Computed values

Br at the S position (Br_S) (next to 3 Sn) in MoS8Sn3 (space group R-3m) (6.25% Br) was studied in DFT-PBE, where its a equals 7.595 Å, its c lattice constant equals 17.81 Å, its mean distance between the dopant and its 3 nearest neighbours equals 2.965 Å and its volume change per atom equals 2.815 %. As at the P position (As_P) in BaIr2P2 (space group I4/mmm) (25% As) was studied in DFT-PBEsol, where its a equals 3.965 Å, its c lattice constant equals 12.61 Å, its mean distance between the dopant and its 4 nearest neighbours equals 2.496 Å and its volume change per atom equals 2.018 %. Cl at the Te position (Cl_Te) in 2H-molybdenum ditelluride (1 in 16) was studied in rev-vdW-DF2, where its a equals 3.508 Å, its c lattice constant equals 14.07 Å, its mean distance between the dopant and its 3 nearest neighbours equals 2.485 Å and its volume change per atom equals -1.253 %. Ge substituting for Ga in GaAlNAs (space group P3m1) (1 in 9) was studied in DFT-PBE, where its a equals 3.636 Å, its c lattice constant equals 6.029 Å, its mean distance between the dopant and its 3 nearest neighbours equals 2.477 Å and its volume change per atom equals 1.139 %.